Simulation summary

MnAl (space group Pm-3m), Ir substituting for Mn, 1 in 16
functional: DFT (PBEsol)
density of states within about 0.4 eV of the Fermi level: 0.919 states/eV per atom
spin polarisation near the Fermi level: -75.33 %
net spin moment of the cell: 27.27 μB
largest spin moment on one atom: 1.939 μB

HfZr3Sb2P2 (space group P3m1), neutral Hf vacancy, 32-atom cell
functional: DFT (PBEsol)
density of states within about 0.4 eV of the Fermi level: 0.475 states/eV per atom

Ta3AlC2 MAX phase, point defect Pt_Al, 1 in every 8 substituted
functional: HISS
density of states within about 0.4 eV of the Fermi level: 0.268 states/eV per atom

Mg3Au intermetallic (space group P63cm), point defect In_Au, 1 in every 6 substituted
functional: r2SCAN+SOC
density of states within about 0.4 eV of the Fermi level: 0.265 states/eV per atom

Sc3Fe7Ga2 intermetallic (space group C2/m)
functional: DFT (PBEsol)
density of states within about 0.4 eV of the Fermi level: 0.833 states/eV per atom
spin polarisation near the Fermi level: -6.71 %
largest spin moment on one atom: 1.782 μB

Ni2AuSn4 intermetallic (space group R-3m), point defect In_Au, 1 in every 4 substituted
functional: DFT (PBEsol)
density of states within about 0.4 eV of the Fermi level: 0.393 states/eV per atom

ScRu2CoGa4 (space group R-3m), Fe substituting for Co, 1 in 4
functional: HSE06 hybrid DFT
density of states within about 0.4 eV of the Fermi level: 0.312 states/eV per atom

strontium bismuth oxide Sr3BiO6 (space group R-3)
functional: vdW-DF-C09
density of states within about 0.4 eV of the Fermi level: 1.080 states/eV per atom

palladium bismuth antimonide Pd3Bi3Sb (space group R-3), point defect Au_Bi, 1 in every 12 substituted
functional: DFT (PBEsol)
density of states within about 0.4 eV of the Fermi level: 0.461 states/eV per atom

chromium rhodium arsenide CrRhAs (space group P31m), chromium-site vanadium, 1 in every 9 substituted
functional: DFT (PBEsol)
remark: not the ground state; doubtful
density of states within about 0.4 eV of the Fermi level: 0.841 states/eV per atom
spin polarisation near the Fermi level: 21.47 %
net spin moment of the cell: 23.41 μB
largest spin moment on one atom: 3.059 μB

Mn3Fe3CoPt intermetallic (space group Pmm2), point defect Pt_Co^×, supercell of 32 atoms
functional: DFT (PBEsol)
remark: doubtful
density of states within about 0.4 eV of the Fermi level: 0.965 states/eV per atom
spin polarisation near the Fermi level: -19.91 %
net spin moment of the cell: 5.906 μB
largest spin moment on one atom: 2.586 μB

HfTiInAl intermetallic (space group P4mm), point defect Nb_Hf, 1 in every 8 substituted
functional: SG4
density of states within about 0.4 eV of the Fermi level: 0.740 states/eV per atom